Calculated properties

When Fd-3m ZnFe2O4(110) on Fddd Ag2SO4(011) is calculated with r2SCAN+rVV10 with HSE06 band edges, the VBO (film relative to the substrate) is 0.38 eV and the CBO (film relative to the substrate) is 0.10 eV. When a hexagonal carbon(0001)/silicon carbide (110) (F-43m) junction is calculated with r2SCAN+rVV10 (remark: this method failed a lab check: work of separation), the interface separation energy is 0.37 J/m². We ran r2SCAN with HSE06 band edges on a Rh₂Si/4H-SiC(0001) Schottky junction (remark: this method failed its lab check) and found that its E_c − E_F at the interface is 1.24 eV and its E_F − E_v at the interface is 1.89 eV. When Zr3Ga2 on Cd2SeTe(001) is calculated with r2SCAN, the areal energy density of the interface is -0.38 J/m².